Simulation summary

We ran r2SCAN meta-GGA on trigonal MoNbTaP<sub>3</sub> [#156] and found that its density of states within about 0.2 eV of the Fermi level is 0.365 states/eV per atom.
When monoclinic Al<sub>6</sub>NbTi [#12] is calculated with r2SCAN meta-GGA, the density of states within about 0.2 eV of the Fermi level is 0.307 states/eV per atom.
When orthorhombic Ni<sub>3</sub>Pt<sub>2</sub>Fe<sub>3</sub> [#47] (sheared by +4.5% between the [100] and [010] axes) is calculated with DFT (PBE), the density of states within about 0.2 eV of the Fermi level is 0.713 states/eV per atom, the spin polarisation near the Fermi level is -50.08 %, the largest spin moment on one atom is 2.933 μB, the energy relative to the unstrained cell is 10.17 meV/atom and the shear stress is 5.657 GPa.
When LaMnGa2 [P4/mmm] is calculated with r2SCAN meta-GGA, the density of states within about 0.2 eV of the Fermi level is 0.493 states/eV per atom, the mean Fermi velocity is 4.301 10⁵ m/s, the spin polarisation near the Fermi level is -22.46 % and the largest spin moment on one atom is 3.599 μB.
When L12 Zn<sub>3</sub>Nb is calculated with DFT (PBEsol), the density of states within about 0.2 eV of the Fermi level is 0.340 states/eV per atom, the mean Fermi velocity is 5.580 10⁵ m/s, the shear modulus (Hill average) is 81.30 GPa, the Young's modulus (Hill average) is 204.4 GPa, the elastic constant C11 is 218.7 GPa and the elastic constant C12 is 101.0 GPa.
We ran DFT-LDA on Zr4CN3 [Cmmm] (-2% uniaxial strain along [001]) and found that its density of states within about 0.2 eV of the Fermi level is 0.262 states/eV per atom, its energy relative to the unstrained cell is 6.249 meV/atom and its uniaxial stress, positive in tension is -8.612 GPa.
We ran PBEsol+SOC on tetragonal CuMgPI [#123] and found that its density of states within about 0.2 eV of the Fermi level is 0.602 states/eV per atom.
We ran GFN1-xTB (tight binding) on a freestanding sheet of ordered NbMo<sub>0.5</sub>W<sub>0.5</sub>S<sub>4</sub> (under an in-plane biaxial strain of -1%) and found that its density of states within about 0.2 eV of the Fermi level is 0.722 states/eV per atom, its energy relative to the unstrained cell is 1.693 meV/atom and its mean in-plane stress, positive in tension is -1.013 N/m.
When rhombohedral Zr<sub>3</sub>N<sub>2</sub> [#167] ((10-10)-plane biaxial strain: -0.5%) is calculated with r2SCAN meta-GGA, the density of states within about 0.2 eV of the Fermi level is 0.388 states/eV per atom.
When rhombohedral ordered InTe<sub>0.5</sub>S<sub>0.5</sub> [#166] (at 1 GPa) is calculated with DFT (PBEsol), the density of states within about 0.2 eV of the Fermi level is 0.458 states/eV per atom and the mean Fermi velocity is 7.688 10⁵ m/s.
We ran DFT (PBE) on rhombohedral MoWTiC<sub>2</sub> [#160] and found that its density of states within about 0.2 eV of the Fermi level is 0.685 states/eV per atom, its Drude plasma energy (mean over directions) is 3.692 eV, its Drude plasma energy (in the basal plane) is 3.578 eV, its Drude plasma energy (along c) is 3.910 eV, its resistivity times mean free path, ρλ (mean over directions) is 10.72 10⁻¹⁶ Ω m² and its resistivity times mean free path, ρλ (in the basal plane) is 11.63 10⁻¹⁶ Ω m².
We ran r2SCAN meta-GGA on tetragonal NbTiO<sub>4</sub> [#119] (-0.8% strain applied along the [110] axis) and found that its density of states within about 0.2 eV of the Fermi level is 0.427 states/eV per atom, its spin polarisation near the Fermi level is 78.77 %, its largest spin moment on one atom is 0.505 μB, its energy relative to the unstrained cell is 0.327 meV/atom and its uniaxial stress, positive in tension is -0.969 GPa.
We ran DFT (PBEsol) on trigonal ZrVCN [#156] (constrained to the VNbCN lattice) and found that its density of states within about 0.2 eV of the Fermi level is 0.755 states/eV per atom and its mean Fermi velocity is 2.504 10⁵ m/s.
We ran r2SCAN meta-GGA on PbMoCSn [Pmm2] and found that its density of states within about 0.2 eV of the Fermi level is 0.538 states/eV per atom and its mean Fermi velocity is 4.055 10⁵ m/s.
We ran DFT-LDA on trigonal NiCo<sub>3</sub>Fe<sub>2</sub> [#156] ((11-20)-plane biaxial strain: +3%) and found that its density of states within about 0.2 eV of the Fermi level is 1.185 states/eV per atom, its spin polarisation near the Fermi level is -64.93 % and its largest spin moment on one atom is 2.523 μB.
We ran r2SCAN meta-GGA on monoclinic CuAgO<sub>2</sub> [#12] and found that its density of states within about 0.2 eV of the Fermi level is 0.251 states/eV per atom and its mean Fermi velocity is 1.840 10⁵ m/s.
When rhombohedral GePb<sub>3</sub>C<sub>3</sub>Sn [#160] is calculated with TPSS, the density of states within about 0.2 eV of the Fermi level is 0.380 states/eV per atom.
When cubic NbC [#216] (+1.5% strain applied along the [111] axis) is calculated with r2SCAN meta-GGA, the density of states within about 0.2 eV of the Fermi level is 0.449 states/eV per atom, the mean Fermi velocity is 5.771 10⁵ m/s, the energy relative to the unstrained cell is 2.146 meV/atom and the uniaxial stress, positive in tension is 3.293 GPa.
We ran DFT-LDA on trigonal BaMn<sub>2</sub>SbBi [#156] (constrained to the CaMn<sub>2</sub>SbBi lattice) and found that its density of states within about 0.2 eV of the Fermi level is 0.642 states/eV per atom and its largest spin moment on one atom is 3.018 μB.
When Cu2AlSb [Pmn21] is calculated with DFT (PBE), the density of states within about 0.2 eV of the Fermi level is 0.326 states/eV per atom.
We ran DFT (PBEsol) on MoVN2 [P4/mmm] (on the lattice of ZrVN2) and found that its density of states within about 0.2 eV of the Fermi level is 0.931 states/eV per atom and its mean Fermi velocity is 3.295 10⁵ m/s.
When trigonal V<sub>2</sub>HfO<sub>6</sub> [#164] is calculated with DFT (PBE), the density of states within about 0.2 eV of the Fermi level is 0.571 states/eV per atom, the spin polarisation near the Fermi level is 100 % and the largest spin moment on one atom is 1.103 μB.
When hexagonal FePd [#187] (constrained to the CoFe lattice) is calculated with DFT (PBEsol), the density of states within about 0.2 eV of the Fermi level is 1.456 states/eV per atom, the mean Fermi velocity is 2.945 10⁵ m/s, the spin polarisation near the Fermi level is 38.05 %, the Drude plasma energy (mean over directions) is 6.889 eV, the Drude plasma energy (in the basal plane) is 6.858 eV and the Drude plasma energy (along c) is 6.952 eV.
When trigonal MoNbN<sub>2</sub> [#164] (at 15 GPa) is calculated with r2SCAN meta-GGA, the density of states within about 0.2 eV of the Fermi level is 0.374 states/eV per atom and the mean Fermi velocity is 6.392 10⁵ m/s.